{"compound": "solute Bi in host Cu (T = 465 °C, +1.5 GPa applied)", "method": "Our DFT code (LDA)", "remark": "positive pressure is hydrostatic tension", "binding energy of the vacancy–solute complex [eV]": 0.773, "attempt rate [THz]": 2.52, "log₁₀ D_solute (cm²/s)": -11.30}
{"compound": "Ag2BrCl", "space_group": "R-3m, #166", "method": "a fit to the RPA's screening (on r²SCAN's bands)", "screening parameter [Å⁻¹]": 1.33}
{"compound": "CaRhGe", "space_group": "Pnma, #62", "method": "PBEsol", "V/N [A^3/atom]": 18.5}
{"compound": "LiPt", "space_group": "Pm-3m, #221", "method": "r²SCAN+rVV10", "calculated bandgap [eV]": 0.00}
{"compound": "Zn ZIF with Br at position 2 and Cl at 4 and 5", "method": "Our DFT code (PBE-D3)", "optical refractive index": 1.505, "ε(0)": 2.58, "theoretical density [g cm⁻³]": 1.85}
{"compound": "CdTe containing 10^18.3 Li atoms/cm³, grown at 1000 °C and anion richness 0.2 (0 = anion-poor, 1 = anion-rich)", "method": "Our DFT code (r²SCAN)", "log10 p (cm^-3)": 18.09, "acceptor energy level [eV]": 0.0498, "log₁₀(solubility/cm⁻³)": 21.39, "chemical-potential supersaturation [eV]": -0.716}
{"compound": "In4AsP3 subjected to a strain of +1.75%", "method": "HSE with spin-orbit coupling, exact exchange interpolated by composition", "height of the lowest X or L conduction-band minimum [eV]": 0.915}
{"compound": "GeHCl2I structure", "method": "Quantum ESPRESSO (B86bPBE-XDM)", "crystal lattice energy [kJ/mol]": 60.9}